Computed values

At the optB88-vdW level, a (100)-oriented TaNbWSi6 surface (Fmm2, No. 42) (9.2 Å slab) (remark: doubtful: it includes the strain energy of another functional's geometry) shows a surface energy per unit area of 2.16 J m-2.
According to OFR2, BeCd3S2Te2 (R3m) has a conduction-band effective mass of 0.11 m_0.